Calculated properties

Crystal; Case; Theory; Remark; Result
vacancy-compensated Fe-doped Hf₀.₅Zr₀.₅O₂ (monoclinic, P21/c) with 18.8% Fe on cation sites and 4.69% vacancies on O sites; 0 GPa, Hf₁₃Zr₁₃Fe₆O₆₁ quasirandom supercell, single configuration; r2SCAN+rVV10; an electronic state is unsure; "effective coordination number of Fe 5.0; mean bond length around Fe 1.998 Å; effective coordination number of Hf 6.4; mean bond length around Hf 2.109 Å; effective coordination number of Zr 6.6; mean bond length around Zr 2.135 Å"
antipolar o-Hf₀.₅Zr₀.₅O₂ (Pbca) with 6.25% Fe cation substitution compensated by 1.56% vacancies on the O sublattice; 0 GPa, Hf₁₅Zr₁₅Fe₂O₆₃ quasirandom supercell, single configuration; r2SCAN+rVV10; -; "effective coordination number of Fe 5.7; mean bond length around Fe 2.060 Å; effective coordination number of Hf 6.7; mean bond length around Hf 2.126 Å; effective coordination number of Zr 6.8; mean bond length around Zr 2.149 Å"
polar Pca2₁ phase of ZrO₂ with 6.25 cat.% Fe and compensating vacancies on 1.56% of O sites; 0 GPa, Zr₃₀Fe₂O₆₃ quasirandom supercell, single configuration; r2SCAN+rVV10; -; "effective coordination number of Fe 5.3; mean bond length around Fe 2.023 Å; effective coordination number of Zr 6.6; mean bond length around Zr 2.141 Å; effective coordination number of O 3.4; mean bond length around O 2.134 Å"